DFT (PBEsol) run on SmCo3B2 [P6/mmm] finished: energy of formation = -0.49 eV per atom
r2SCAN+rVV10 run on Sn4TeS3 [P-1] finished: energy of formation = -0.43 eV per atom
r2SCAN meta-GGA run on calcium pyrotantalate (Ca2Ta2O7) [C2/m] finished: energy of formation = -3.27 eV per atom
r2SCAN meta-GGA run on Zr5O2 [C2/c] finished: energy of formation = -1.71 eV per atom
r2SCAN meta-GGA run on Sc2IrZn [Fm-3m] finished: energy of formation = -0.78 eV per atom
r2SCAN+U run on orthorhombic Gd2TiO5 finished: energy of formation = -3.71 eV per atom
r2SCAN+rVV10 run on CaRhAs2 [Cmcm] finished: energy of formation = -0.86 eV per atom
HSE06 hybrid DFT run on LuBiO3 [R3c] finished: energy of formation = -2.35 eV per atom
r2SCAN meta-GGA run on Sr4Ti3O10 [I4/mmm] finished: energy of formation = -3.41 eV per atom
r2SCAN meta-GGA run on HfCoGe [Pnma] finished: energy of formation = -0.64 eV per atom
r2SCAN meta-GGA run on YMgGa [P-62m] finished: energy of formation = -0.59 eV per atom
r2SCAN+rVV10 run on MgHgSi2P4 [I-4] finished: energy of formation = -0.32 eV per atom
r2SCAN+rVV10 run on Ca4Bi3 [I-43d] finished: energy of formation = -1.04 eV per atom
r2SCAN+rVV10 run on barium zinc fluoride (BaZnF4) [Cmc2_1] finished: energy of formation = -3.45 eV per atom
r2SCAN+rVV10 run on BiRhS [P2_13] finished: energy of formation = -0.52 eV per atom
r2SCAN meta-GGA run on Zn3MnS4 [P3m1] finished: energy of formation = -1.01 eV per atom
vdW-DF3-opt2 run on Sc2Zn [I4/mmm] finished: energy of formation = -0.24 eV per atom
r2SCAN meta-GGA run on Cd3GaO4 [I-42m] finished: energy of formation = -1.38 eV per atom
HSE06+D3 run on CdZn3S4 [I-42m] finished: energy of formation = -0.90 eV per atom
r2SCAN+rVV10 run on AgHg2AlTe4 [I-4] finished: energy of formation = -0.28 eV per atom
r2SCAN meta-GGA run on SrLa2Ga6 [P6/mmm] finished: energy of formation = -0.75 eV per atom
r2SCAN+rVV10 run on LiN2 [P6_3/mmc] finished: energy of formation = -0.34 eV per atom
DFT (PBEsol) run on VPd [P4/mmm] finished: energy of formation = -0.22 eV per atom
r2SCAN meta-GGA run on CdMn2SnO6 [R3] finished: energy of formation = -1.82 eV per atom
HSE06 hybrid DFT run on KSnSb [P63mc] finished: energy of formation = -0.38 eV per atom
r2SCAN meta-GGA run on RhCu4 [I4/m] finished: energy of formation = 0.02 eV per atom
r2SCAN meta-GGA run on Ta5Mo4Fe [P4/mmm] finished: energy of formation = -0.16 eV per atom
r2SCAN meta-GGA run on TiHg [P4/mmm] finished: energy of formation = -0.12 eV per atom
r2SCAN+U run on Mg2Ni3O8 [C2/m] finished: energy of formation = -1.46 eV per atom
r2SCAN meta-GGA run on Ti4Mn3Rh [Pmmm] finished: energy of formation = -0.34 eV per atom
r2SCAN+U run on HgFe2(AsO4)2(OH)2 [P2_1/c] finished: energy of formation = -1.36 eV per atom
r2SCAN+U run on CrZr2O6 [P-1] finished: energy of formation = -3.11 eV per atom